{"formula": "Hf₃W₂", "sg": "R-3m, rhombohedral", "xc": "GGA-PBEsol", "lowest optical phonon at the zone centre (negative if imaginary) [cm⁻¹]": 93.62}
{"formula": "HfPt2In", "sg": "P4/mmm", "xc": "GGA-PBEsol", "lowest optical phonon at the zone centre (negative if imaginary) [cm⁻¹]": 60.05}
{"formula": "KInO2", "sg": "R-3m", "xc": "GGA-PBEsol", "lowest optical phonon at the zone centre (negative if imaginary) [cm⁻¹]": 113.2, "mean electronic relative permittivity": 3.933, "long-wavelength refractive index (mean over directions)": 1.983, "birefringence (extraordinary less ordinary index)": -0.183}
{"formula": "SrIrRhSe6", "sg": "P312", "xc": "MACE-MPA-0 (machine-learned potential)", "lowest optical phonon at the zone centre (negative if imaginary) [cm⁻¹]": -33.89}
{"formula": "CsRb₂TcO₄", "sg": "I-4, tetragonal", "xc": "GGA-PBEsol", "lowest optical phonon at the zone centre (negative if imaginary) [cm⁻¹]": 45.64}
{"formula": "Hf5Al", "sg": "Cmmm", "xc": "GGA-PBEsol", "lowest optical phonon at the zone centre (negative if imaginary) [cm⁻¹]": 79.48}
{"formula": "Sr2C3", "sg": "Pnnm", "xc": "GGA-PBEsol", "lowest optical phonon at the zone centre (negative if imaginary) [cm⁻¹]": 37.21, "mean electronic relative permittivity": 6.299, "long-wavelength refractive index (mean over directions)": 2.510}
{"formula": "ZrSSe", "sg": "P2₁/m, monoclinic", "case": "(100) biaxial strain, ε∥ = +1.5%, ε⊥ = 0", "xc": "PET-OMAD-S+D3(BJ) (machine-learned potential)", "lowest optical phonon at the zone centre (negative if imaginary) [cm⁻¹]": 82.57}
{"formula": "In₃Zn", "sg": "Pm-3m, cubic", "xc": "GGA-PBEsol", "lowest optical phonon at the zone centre (negative if imaginary) [cm⁻¹]": 49.33}
{"formula": "MoCl3", "sg": "R-3c", "xc": "r²SCAN", "lowest optical phonon at the zone centre (negative if imaginary) [cm⁻¹]": 112.1}
{"formula": "Cs2PbCl2At2", "sg": "I4/mmm", "case": "+2% uniaxial strain along [110]", "xc": "r²SCAN", "lowest optical phonon at the zone centre (negative if imaginary) [cm⁻¹]": 21.04, "mean electronic relative permittivity": 3.644, "long-wavelength refractive index (mean over directions)": 1.909}
{"formula": "GaSBr", "sg": "Pmn2₁, orthorhombic", "xc": "LDA", "lowest optical phonon at the zone centre (negative if imaginary) [cm⁻¹]": 41.84}
{"formula": "Au2GeO3", "sg": "Cc", "xc": "GGA-PBEsol", "lowest optical phonon at the zone centre (negative if imaginary) [cm⁻¹]": 41.09}
{"formula": "NbRh₅", "sg": "Cmmm, orthorhombic", "case": "biaxially strained by -1.2% in the (001) plane", "xc": "PET-OMAD-S (machine-learned potential)", "lowest optical phonon at the zone centre (negative if imaginary) [cm⁻¹]": 144.8}
{"formula": "Al₄GaN₅", "sg": "Immm, orthorhombic", "case": "biaxially strained by -2.4% in the (001) plane", "xc": "r2SCAN+D4", "lowest optical phonon at the zone centre (negative if imaginary) [cm⁻¹]": 182.9, "mean electronic relative permittivity": 5.000, "long-wavelength refractive index (mean over directions)": 2.236}
{"formula": "LiZrIrSn", "sg": "F-43m, cubic", "xc": "PET-OMAD-S (machine-learned potential)", "lowest optical phonon at the zone centre (negative if imaginary) [cm⁻¹]": 143.4}
{"formula": "Pb₂Sn₂SSe₃", "sg": "Pmm2, orthorhombic", "case": "uniaxially strained by -0.75% along [010]", "xc": "GGA-PBEsol", "lowest optical phonon at the zone centre (negative if imaginary) [cm⁻¹]": -84.17}
{"formula": "Sr₂AuAg", "sg": "P4/mmm, tetragonal", "xc": "PET-OMAD-S (machine-learned potential)", "lowest optical phonon at the zone centre (negative if imaginary) [cm⁻¹]": 58.25}
{"formula": "TlAgCd₂F₄Cl₂", "sg": "I4mm, tetragonal", "case": "external pressure of 1 GPa", "xc": "GGA-PBEsol", "lowest optical phonon at the zone centre (negative if imaginary) [cm⁻¹]": -85.95}
{"formula": "NbAgCo3Ni", "sg": "R3m", "case": "+1.5% biaxial strain in the (0001) plane, other dimensions held", "xc": "r²SCAN", "lowest optical phonon at the zone centre (negative if imaginary) [cm⁻¹]": 114.7}
{"formula": "Al₂PSb", "sg": "P3m1, trigonal", "case": "uniaxially strained by +1.5% along [11-20]", "xc": "r²SCAN", "lowest optical phonon at the zone centre (negative if imaginary) [cm⁻¹]": 75.56, "mean lattice thermal conductivity at 300 K [W/(m K)]": 34.16, "lattice thermal conductivity across the c axis at 300 K [W/(m K)]": 39.54, "lattice thermal conductivity along the c axis at 300 K [W/(m K)]": 23.41, "mean lattice thermal conductivity at 300 K with a single isotope of each element [W/(m K)]": 34.98}
{"formula": "Y₄RuCo", "sg": "I422, tetragonal", "xc": "HSE", "lowest optical phonon at the zone centre (negative if imaginary) [cm⁻¹]": 59.89}
{"formula": "MgScHf2N", "sg": "P4/mmm", "xc": "PET-MAD-S 1.6 (machine-learned potential)", "lowest optical phonon at the zone centre (negative if imaginary) [cm⁻¹]": 134.2}
{"formula": "Sc₄As₃S", "sg": "Cmmm, orthorhombic", "case": "biaxially strained by -2% in the (001) plane", "xc": "HSE", "lowest optical phonon at the zone centre (negative if imaginary) [cm⁻¹]": 116.0}